[transition-state theory on optB88-vdW//r2SCAN+rVV10 (no better than guessing on published processes)] bare NiSi(010), in the setting Pnma, whose b is the shortest axis versus amorphous SiO2 with 4.1 OH per nm², initial uptake of MoCl5 after the inhibitor aniline (100 Pa; a layer with a one-molecule gap in each cell wherever it stays), p_precursor = 10 Pa (remark: r2SCAN+rVV10 missed its lab check on sticking probabilities; first steps on ideal surfaces, not a film's selectivity; one patch of a glass that a learned potential made; the slab has a lower form; this approach missed its lab check on selectivity; uptake on NiSi(010) is rough; uptake on SiO2 may be too low): log₁₀ of the uptake-rate ratio of NiSi(010) to SiO₂ at 250 °C = 0.0, log₁₀ of the uptake-rate ratio of NiSi(010) to SiO₂ at 400 °C = 0.4, log₁₀ of the uptake-rate ratio of NiSi(010) to SiO₂ at 550 °C = 1.0